Calculated properties

Compound & Symmetry & Case & Theory & Remark & Reduction of the lattice thermal conductivity at 300 K [%] & Added thermal resistivity at 300 K [m K/kW] \\
\hline
4H-carborundum & P6_3mc & substitutional Ni on the Si site, 4H polytype, hexagonal silicon site, q = -1, 3 unpaired spins, without phonon-carrier scattering, defect density 1e20 cm⁻³, orientation-averaged & HSE06 (partly with r2SCAN force constants) + T-matrix and Boltzmann transport & the same calculation in r2SCAN missed its lab check on dopants that give free carriers; the defect's scattering is probably a little low; leaves out scattering by the defect's spin or reorientation; from a small supercell, whose images affect the defect strongly & 50 & 2.1 \\